According to r²SCAN, tetragonal Sn3AlAu4Ba2 in #115 has a theoretical VBM–CBM gap of 0.00 eV.
At the r²SCAN+U level, BaMgCo2F8 in P-1 shows an electron density-of-states effective mass of 2.6 m_0, a 300 K effective density of conduction-band states N_C of 1e+20 cm⁻³, a separation between the lowest conduction band and the next one of the same spin of 0.12 eV, a hole DOS effective mass of 28 m_0, an effective density of states at the valence band edge at room temperature of 3.7e+21 cm⁻³ and a splitting between the top valence band and the next same-spin band of 0.10 eV.
According to r²SCAN+rVV10, triclinic CeS2I2 in #2 has an I 5p-band center vs. VBM (occupied states) of -1.64 eV.
According to r²SCAN, orthorhombic Zn3MgO4 in #31 has an elastic constant C11 of 207 GPa, an elastic constant C12 of 121 GPa, an elastic constant C13 of 107 GPa, an elastic constant C22 of 206 GPa, an elastic constant C23 of 107 GPa and an elastic constant C33 of 204 GPa.